1. BiMn(AsO4)2 (space group I-4m2): r²SCAN+U calculated band gap 0.00 eV
2. K2CeCdO4 (potassium cerium cadmium oxide) (space group P2/m): r²SCAN electron mass (along b) 11 m_e